Calculated properties

Compound, Case, Theory, Remark, Result
non-crystalline Ga2O3, "Ga atom (bonded to 4 O; 3.59 Å from the defect) at an O vacancy (charge +2; the missing O was bonded to 3 Ga; nearest metals Ga at 2.4 Å, Ga at 2.7 Å, Ga at 2.8 Å, Ga at 3.0 Å and Ga at 3.0 Å)", LAK on r2SCAN geometries, such values missed their lab check; a learned potential made the glass, ⁷¹Ga quadrupole coupling C_Q (eQV_zz/h) -6.1 MHz
amorphous In-Ga-Zn oxide (In:Ga:Zn = 1:4:1), "Ga atom (bonded to 5 O; to 6 O without the defect; 2.36 Å from the defect) at an O vacancy (charge 0; the missing O was bonded to 1 In, 1 Ga and 2 Zn; nearest metals Zn at 1.7 Å, In at 1.7 Å, Zn at 1.8 Å, Ga at 2.4 Å and Ga at 3.6 Å)", r2SCAN, such values missed their lab check; a learned potential made the glass, ⁷¹Ga quadrupole coupling C_Q (eQV_zz/h) -13.1 MHz; quadrupolar asymmetry parameter η_Q 0.60
amorphous Ga-Zn oxide (Ga:Zn = 1:5), "Ga atom (bonded to 4 O; 3.20 Å from the defect) at an O vacancy holding two H (charge +2; as one H on metal and a hydroxyl; the missing O was bonded to 1 Ga and 3 Zn; nearest metals Ga at 1.8 Å, Zn at 1.9 Å, Zn at 2.5 Å, Ga at 3.2 Å and Zn at 3.2 Å)", LAK on r2SCAN geometries, such values missed their lab check; a learned potential made the glass, ⁷¹Ga quadrupole coupling C_Q (eQV_zz/h) 25.8 MHz
amorphous In-Ga oxide (In:Ga = 1:5), "Ga atom (bonded to 4 O at 1.79 to 1.93 Å), defect-free, quenched sample 4", r2SCAN, "such values missed their lab check; a learned potential made the glass; the sign means little, as η is near 1", ⁷¹Ga quadrupole coupling C_Q (eQV_zz/h) 20.1 MHz; quadrupolar asymmetry parameter η_Q 0.96
amorphous Ga-Zn mixed oxide with a molar Ga-to-Zn ratio of 5:1, "Ga atom (bonded to 4 O; to 5 O without the defect; 3.51 Å from the defect) at an O vacancy holding two H (charge 0; as two H on metals; the missing O was bonded to 3 Ga; nearest metals Ga at 1.7 Å, Ga at 1.9 Å, Ga at 2.0 Å, Ga at 3.2 Å and Zn at 3.2 Å)", r2SCAN, such values missed their lab check; a learned potential made the glass; includes a lasting rearrangement of the glass, ⁷¹Ga quadrupole coupling C_Q (eQV_zz/h) 20.8 MHz; quadrupolar asymmetry parameter η_Q 0.23
amorphous Ga-Zn mixed oxide with a molar Ga-to-Zn ratio of 2:1, "Ga atom (bonded to 5 O; 3.46 Å from the defect) at an O vacancy (charge +2; the missing O was bonded to 2 Ga and 1 Zn; nearest metals Ga at 1.9 Å, Ga at 2.1 Å, Zn at 2.5 Å, Ga at 3.4 Å and Ga at 3.5 Å)", HSE06 on r2SCAN geometries, such values missed their lab check; a learned potential made the glass, ⁷¹Ga quadrupole coupling C_Q (eQV_zz/h) 7.5 MHz
amorphous In-Ga mixed oxide with a molar In-to-Ga ratio of 3:1, "Ga atom (bonded to 4 O at 1.81 to 1.88 Å), defect-free, quenched sample 5", r2SCAN, such values missed their lab check; a learned potential made the glass, ⁷¹Ga quadrupole coupling C_Q (eQV_zz/h) 13.9 MHz; quadrupolar asymmetry parameter η_Q 0.58
amorphous In-Ga-Zn-O (In:Ga:Zn = 1:3:2), "Ga atom (bonded to 4 O; to 6 O without the defect; 2.25 Å from the defect) at an O vacancy with one H 2.5 Å away (charge -1; as H on metal; the missing O was bonded to 2 In, 1 Ga and 1 Zn; the metals nearest to the vacant site are In at 1.8 Å, In at 1.9 Å, Ga at 2.3 Å, Zn at 2.5 Å and Zn at 3.7 Å)", LAK on r2SCAN geometries, "such values missed their lab check; a learned potential made the glass; metals trap two of the electrons, and in HSE06 such forms are almost never as stable as charge +1", ⁷¹Ga quadrupole coupling C_Q (eQV_zz/h) 29.9 MHz
amorphous In-Ga-Zn-O (In:Ga:Zn = 1:2:1), "Ga atom (bonded to 5 O at 1.87 to 2.08 Å), defect-free, quenched sample 7", r2SCAN, such values missed their lab check; a learned potential made the glass, ⁷¹Ga quadrupole coupling C_Q (eQV_zz/h) -19.4 MHz; quadrupolar asymmetry parameter η_Q 0.21
amorphous In-Ga-Zn-O (In:Ga:Zn = 2:3:1), "Ga atom (bonded to 4 O at 1.82 to 1.84 Å), defect-free, quenched sample 6", HSE06 on r2SCAN geometries, such values missed their lab check; a learned potential made the glass, ⁷¹Ga quadrupole coupling C_Q (eQV_zz/h) 19.5 MHz
amorphous Ga-Zn mixed oxide with a molar Ga-to-Zn ratio of 1:1, "Ga atom (bonded to 4 O at 1.83 to 1.90 Å), defect-free, quenched sample 7", r2SCAN, "such values missed their lab check; a learned potential made the glass; the sign means little, as η is near 1", ⁷¹Ga quadrupole coupling C_Q (eQV_zz/h) 13.2 MHz; quadrupolar asymmetry parameter η_Q 0.96
amorphous In-Ga-Zn-O (In:Ga:Zn = 3:2:1), "Ga atom (bonded to 4 O; 3.33 Å from the defect) at an O vacancy (charge 0; the missing O was bonded to 1 In and 2 Ga; nearest metals Ga at 1.5 Å, Ga at 1.7 Å, In at 2.7 Å, Ga at 3.3 Å and Zn at 3.6 Å)", r2SCAN, such values missed their lab check; a learned potential made the glass, ⁷¹Ga quadrupole coupling C_Q (eQV_zz/h) -9.5 MHz; quadrupolar asymmetry parameter η_Q 0.40
a-InGaZnO4 at a low density of 5.53 g/cm³, "Ga atom (bonded to 4 O; 3.34 Å from the defect) at two interstitial H from a split H2 (charge 0; as one H on metal and a hydroxyl; the metals nearest to either H are Zn at 1.7 Å, Zn at 1.7 Å, Zn at 2.3 Å, Ga at 2.4 Å and Ga at 2.6 Å)", HSE06 on r2SCAN geometries, such values missed their lab check; a learned potential made the glass, ⁷¹Ga quadrupole coupling C_Q (eQV_zz/h) 17.2 MHz
amorphous In-Ga-Zn-O (In:Ga:Zn = 3:1:1), "Ga atom (bonded to 5 O; to 6 O without the defect; 2.26 Å from the defect) at an O vacancy (charge 0; the missing O was bonded to 1 In and 2 Ga; nearest metals In at 1.4 Å, Ga at 1.8 Å, Ga at 2.3 Å, In at 3.5 Å and In at 3.5 Å)", HSE06 on r2SCAN geometries, such values missed their lab check; a learned potential made the glass; it may ionize in a larger cell, ⁷¹Ga quadrupole coupling C_Q (eQV_zz/h) 19.7 MHz
amorphous In-Ga-Zn-O (In:Ga:Zn = 2:1:3), "Ga atom (bonded to 4 O; 3.95 Å from the defect) at an O vacancy holding one H (charge -1; as H on metal; the missing O was bonded to 1 In and 3 Zn; nearest metals Zn at 2.0 Å, Zn at 2.2 Å, In at 2.2 Å, Zn at 2.4 Å and Zn at 3.2 Å)", r2SCAN, "such values missed their lab check; a learned potential made the glass; it may ionize in a larger cell; metals trap two of the electrons, and in HSE06 such forms are almost never as stable as charge +1", ⁷¹Ga quadrupole coupling C_Q (eQV_zz/h) 15.7 MHz; quadrupolar asymmetry parameter η_Q 0.28
amorphous In-Ga oxide (In:Ga = 2:1), "Ga atom (bonded to 4 O; 2.83 Å from the defect) at interstitial H (charge -1; as a hydroxyl; nearest metals Ga at 2.4 Å, In at 2.7 Å, In at 2.8 Å, Ga at 2.8 Å and In at 3.0 Å)", HSE06 on r2SCAN geometries, "such values missed their lab check; a learned potential made the glass; it may ionize in a larger cell; metals trap two of the electrons, and in HSE06 such forms are almost never as stable as charge +1", ⁷¹Ga quadrupole coupling C_Q (eQV_zz/h) 29.8 MHz